DFT results

Calculations on BiO6PbYZr (space group P4bm, No. 100) with HSE06 with spin-orbit coupling yield a band gap with spin-orbit coupling in HSE06 of 2.50 eV, a spin splitting at the valence edge in HSE06 of 16 meV, a spin splitting at the conduction edge in HSE06 of 222 meV, a linear coefficient of the conduction edge's spin splitting in HSE06 of 1.33 eV Å, a share of Rashba's pattern in the conduction edge's spins in HSE06 of 100 % and a share of the conduction edge's spins on one axis in HSE06 of 50 %.